Calculated properties

crystal & space group & case & functional & remark & result \\
\hline
GeS2 & Fdd2 & Ir substituting for Ge (site 1 of 2), 8.33% Ir & HLE16 & - & net spin magnetic moment per cell 1.006 μ_B; maximum site-projected spin moment 0.417 μ_B \\
In-Au-Bi compound InAu$_{2}$Bi & Pmma, no. 51 & - & DFT-PBEsol & - & mean density of states in a window of roughly ±0.4 eV centred on E$_{F}$ 0.397 states/eV per atom \\
Ga$_{4}$SiO$_{8}$ & C2/m, no. 12 & (001) facet, 15.1 Å film & HSEsol & - & conduction band minimum below the vacuum level 4.95 eV \\
La-Pt-Zn compound LaPt$_{4}$Zn$_{6}$ & P$\bar{6}$m2, no. 187 & Au-for-Zn substitution (Au$_\text{Zn}$) (11-fold site), 1 in 18 & PET-OMAD-S (machine-learned potential) & - & energy of substitution 0.62 eV \\
Ni-In-Sn compound Ni$_{6}$InSn & P$\bar{6}$m2, no. 187 & - & AM05 & - & mean density of states in a window of roughly ±0.4 eV centred on E$_{F}$ 1.116 states/eV per atom \\
Cu$_{4}$Cd$_{2}$Si$_{2}$TeSe$_{7}$ & Cm, no. 8 & - & DFT-PBEsol & - & Cu$_{2}$CdSiTe$_{4}$–Cu$_{2}$CdSiSe$_{4}$ mixing energy (Aem2 endmembers as reference) 4.159 meV atom⁻¹ \\
yttrium indium gallium oxide (Y$_{8}$InGa$_{3}$O$_{2}$) & Pm, no. 6 & - & DFT-PBEsol & - & E$_{form}$ -1.22 eV atom⁻¹ \\
A-type Y$_{2}$O$_{3}$ & P$\bar{3}$m1, no. 164 & (10$\bar{1}$1) facet, 22.1 Å film & optB86b-vdW & - & valence band maximum below the vacuum level 2.21 eV \\
RbMgCrBr6 & P312 & (11-20) surface, 10.0 Å film & DFT-r2SCAN & - & net magnetic moment μ 0.33 μB/atom \\
ZrTe5 & Cmcm & - & vdW-DF-C09 & - & computed energy separation between the highest filled and lowest empty states 0.000 eV \\
Np-Pt compound NpPt & Cmcm, no. 63 & (010) facet, 5.1 Å film & DFT-PBEsol & - & mean nearest-neighbour distance 2.891 Å; z$_{max}$ − z$_{min}$ of the slab's atomic positions 2.642 Å; closest atom–atom distance 2.879 Å \\
ZrNbCAs & P$\bar{3}$m1, no. 164 & neutral As vacancy (V$_\text{As}$), 32-atom cell, from the pure elements & MACE-MPA-0 (machine-learned potential) & - & energy of formation 2.29 eV \\
Ti-Mn-Fe-Pt compound TiMnFePt & F$\bar{4}$3m, no. 216 & (110) facet, 8.5 Å film & DFT-PBEsol & doubtful & mean density of states in a window of roughly ±0.2 eV centred on E$_{F}$ 0.852 states/eV per atom; spin polarization ratio near the Fermi energy -3.16 %; maximum site-projected spin moment 3.579 μ_B \\
Ru-Rh-Co compound RuRhCo & I4mm, no. 107 & neutral Ru vacancy (V$_\text{Ru}$), 27-atom cell, from the pure elements & DFT-PBEsol & - & energy of formation 2.20 eV \\
MgSnIn4S8 & R3m & neutral S vacancy (next to 4 In), 28-atom cell, from the pure elements & DFT-PBEsol & - & energy of formation 1.80 eV \\
CrPd2O6 & - & sheet & DFT-PBEsol & - & vacuum work function 7.01 eV \\
D019 MoIr$_{3}$ & - & Pt-for-Ir substitution (Pt$_\text{Ir}$), 1 in 18 & DFT-HSE06 & - & mean density of states in a window of roughly ±0.4 eV centred on E$_{F}$ 0.497 states/eV per atom \\
WSiC$_{2}$ & R3m, no. 160 & Sb-for-W substitution (Sb$_\text{W}$) (site 2 of 4), 6.25% Sb & BEEF-vdW & - & mean density of states in a window of roughly ±0.4 eV centred on E$_{F}$ 0.340 states/eV per atom \\
C15 TaV$_{2}$ & - & Cd-for-Ta substitution (Cd$_\text{Ta}$), 1 in 8 & BEEF-vdW & - & mean density of states in a window of roughly ±0.4 eV centred on E$_{F}$ 1.065 states/eV per atom \\
Hf2Zr2SSe7 & P3m1 & As substituting for Se (site 2 of 7), 1 in 28 & HSE06+D3(BJ) & - & computed largest energy gap near the Fermi level 0.790 eV; computed energy separation between the highest filled and lowest empty states 0.000 eV \\
CdZn7Te8 & P3m1 & In substituting for Zn (site 5 of 7), 1 in 21 & DFT (LDA) & doubtful & net spin magnetic moment per cell 0.000 μ_B; maximum site-projected spin moment 0.000 μ_B \\
Zn$_{5}$SSe$_{2}$Te$_{2}$ & Cm, no. 8 & - & DFT-HSE06 & - & volume 24.7 Å³/atom \\
HfSn2GeO8 & Cm & neutral Hf interstitial, 36-atom cell & DD-r2SCANH+SOC & - & computed largest energy gap near the Fermi level 3.469 eV; computed energy separation between the highest filled and lowest empty states 3.469 eV \\
Fe-Pd-Ni compound FePd$_{2}$Ni$_{7}$ & P2/m, no. 10 & Co-for-Pd substitution (Co$_\text{Pd}$), 1 in 6 & MACE-MPA-0 (machine-learned potential) & - & energy of substitution -0.07 eV \\
Sn$_{4}$Ge$_{4}$SeTe$_{7}$ & P1, no. 1 & neutral Se antisite on the Ge site (Se$_\text{Ge}$) (site 1 of 4), 32-atom cell, from the pure elements & DFT-PBEsol & - & energy of formation 0.98 eV \\
W-Mo compound W$_{7}$Mo$_{5}$ & Cmmm, no. 65 & neutral W vacancy (V$_\text{W}$) (site 1 of 3), 24-atom cell, Mo-rich & DFT-HSE06 & doubtful: it includes the strain energy of another functional's geometry & energy of formation 4.18 eV \\
YBO2Se & Cmc21 & Cl substituting for O (next to 2 B), 1 in 12 & DFT (LDA) & doubtful: it includes the strain energy of another functional's geometry & energy of substitution 6.33 eV \\
yttrium scandium aluminum oxide (YSc$_{2}$AlO$_{6}$) & R3, no. 146 & - & HLE17 & - & computed largest energy gap near the Fermi level 4.721 eV; computed energy separation between the highest filled and lowest empty states 4.721 eV \\
Pb2Cd6Se4Te3S & Fmm2 & - & DFT-PBEsol & - & E$_{form}$ -0.40 eV atom⁻¹ \\
magnesium hafnium platinum antimonide (MgHfPt$_{2}$Sb$_{2}$) & Fdd2, no. 43 & neutral Hf vacancy (V$_\text{Hf}$), 24-atom cell, from the pure elements & DFT-HSE06 & doubtful: it includes the strain energy of another functional's geometry & energy of formation 3.78 eV \\
vanadium molybdenum boride (V$_{2}$MoB$_{4}$) & Immm, no. 71 & - & DFT-r2SCAN & - & mean density of states in a window of roughly ±0.4 eV centred on E$_{F}$ 0.388 states/eV per atom \\
Pd-Ni compound PdNi$_{4}$ & C2/m, no. 12 & (100) facet, 10.8 Å film & PBEsol+SOC & - & net magnetic moment μ 0.60 μB/atom \\